## LiSbS2 (P4/mmm, tetragonal)
PET-MAD-S 1.6+D3(BJ) (machine-learned potential) results
formation enthalpy: -0.80 eV atom⁻¹

## LiHg5O3F5 (R3m, rhombohedral)
vdW-DF2 results
formation enthalpy: -1.40 eV atom⁻¹

## In2GaAs3 (P3m1, trigonal), in the unit cell of In2GaSb3
MACE-MPA-0 (machine-learned potential) results
C44: 18.22 GPa
ν_VRH: 0.130
polycrystalline longitudinal sound velocity: 3.346 km s⁻¹
isotropic aggregate V_S: 2.182 km s⁻¹
θ_D from the mean sound velocity: 219.8 K

## Ti2NbTa2C5 (R3m), +1% biaxial strain in the (10-10) plane
PBE results
density of states within about 0.2 eV of the Fermi energy: 0.314 states/eV per atom
ΔE vs. the undeformed cell: 4.023 meV per atom
average in-plane stress (σ_xx + σ_yy)/2 (tensile > 0): 5.962 GPa

## GaVC2 (P3m1, trigonal), (0001) plane strained biaxially by +2%
PBEsol results
ΔE vs. the undeformed cell: 7.937 meV per atom
average in-plane stress (σ_xx + σ_yy)/2 (tensile > 0): 5.538 GPa

## K2Hg3Si2S8 (C2), on the lattice of K2Hg3Ge2S8
PBEsol results
hole conductivity effective mass (directional harmonic mean): 0.870 mₑ

## Ga2AlAs3 (Imm2), +1.6% uniaxial strain along [010]
GLLB-SC results
electron band mass: 0.06 mₑ

## HgCdSe2 (P3m1, trigonal), at a pressure of 1 GPa
PBE0 results
theoretical E_g (direct): 1.224 eV

## SnSSe, sheet
HSEsol results
theoretical E_g (direct): 1.814 eV

## PtCu2Al (R-3m)
EAM (force field) results
remark: doubtful: it relaxed to a cell whose proportions differ from the given one's by over 8%
C44: 29.30 GPa
ν_VRH: 0.358
polycrystalline longitudinal sound velocity: 3.857 km s⁻¹
isotropic aggregate V_S: 1.812 km s⁻¹
θ_D from the mean sound velocity: 255.6 K

## AsNbSe4, nanosheet
PET-OMat-S (machine-learned potential) results
formation enthalpy: -0.32 eV atom⁻¹

## Cd2SSe, sheet
LDA results
average two-dimensional elastic modulus E_2D: 68.35 N/m

## NbTi3O8 (C222, orthorhombic)
PBEsol results
remark: doubtful: it includes the strain energy of another functional's geometry
formation enthalpy: -3.09 eV atom⁻¹

## Hg4Te3Se (P-43m)
PBE results
wavenumber of the lowest-lying optical phonon at the Brillouin zone centre (negative if imaginary): 12.78 1/cm

## LuBiTi2O6 (P4/mmm, tetragonal), at a pressure of 6 GPa
LDA results
density of states within about 0.2 eV of the Fermi energy: 0.571 states/eV per atom

## Cd2Zn3S5 (R3m, rhombohedral), (0001) plane strained biaxially by +3.6%
Stillinger-Weber (force field) results
ΔE vs. the undeformed cell: 26.18 meV per atom
average in-plane stress (σ_xx + σ_yy)/2 (tensile > 0): 5.055 GPa

## Hg2SeTe (P3m1, trigonal), in the unit cell of Cd2SeTe
AM05 results
wavenumber of the lowest-lying optical phonon at the Brillouin zone centre (negative if imaginary): 19.89 1/cm

## ZnGeN2 (R3m)
PET-MAD-S 1.6 (machine-learned potential) results
wavenumber of the lowest-lying optical phonon at the Brillouin zone centre (negative if imaginary): 133.6 1/cm

## WSSe (R3m)
PBE+D3(BJ) results
formation enthalpy: -0.75 eV atom⁻¹

## perovskite TlMnF3, ε = +2.25% along [001], all other strain components zero
TPSS results
remark: doubtful
hole conductivity effective mass (directional harmonic mean): 3.156 mₑ

## WMn3Co4P4 (Pm)
PBEsol results
density of states within about 0.4 eV of the Fermi energy: 0.614 states/eV per atom
spin polarisation of the electronic states near the Fermi level: -8.03 %
largest local magnetic moment (spin contribution): 2.770 Bohr magnetons

## GeIn2Te4, sheet
r2SCAN results
density of states within about 0.2 eV of the Fermi energy: 0.192 states/eV per atom

## Pt3Al4 (C2/m), on the lattice of Ni3Al4
PBEsol results
average distance from each atom to its closest neighbor: 2.407 Å
mean first-shell distance at the Pt site: 2.599 Å

## SnCo3O4 (P3m1, trigonal)
PBEsol results
net magnetization: 0.97 μB/atom

## GeSi3 (R3m, rhombohedral), +3% (0001) biaxial strain, out-of-plane dimension fixed
PET-OMat-S (machine-learned potential) results
ΔE vs. the undeformed cell: 22.77 meV per atom
average in-plane stress (σ_xx + σ_yy)/2 (tensile > 0): 5.439 GPa

## Mg2Cu3Zn (R-3m)
PBE results
density of states within about 0.2 eV of the Fermi energy: 0.403 states/eV per atom

## PdNi3Si4 (Pm), +3% biaxial strain in the (001) plane
PET-OMat-S (machine-learned potential) results
ΔE vs. the undeformed cell: 14.63 meV per atom
average in-plane stress (σ_xx + σ_yy)/2 (tensile > 0): 5.797 GPa

## ZrC (Fm-3m, cubic), in the unit cell of TaC
LDA+SOC results
density of states within about 0.2 eV of the Fermi energy: 0.134 states/eV per atom

## LaNbO4 (P-4m2), on the lattice of YNbO4
r2SCAN results
wavenumber of the lowest-lying optical phonon at the Brillouin zone centre (negative if imaginary): -231.5 1/cm

## InGaZnO4 (R3m, rhombohedral), (0001) plane strained biaxially by -1.6%
RPBE results
hole conductivity effective mass (directional harmonic mean): 1.147 mₑ

## Zn2BiNbN4 (Pm, monoclinic), (010) plane strained biaxially by -1.5%
PBEsol results
average volume per atom: 12.8 Å³ per atom

## Ta3SbO10 (Pm)
SCAN results
remark: doubtful: it includes the strain energy of another functional's geometry
formation enthalpy: -2.65 eV atom⁻¹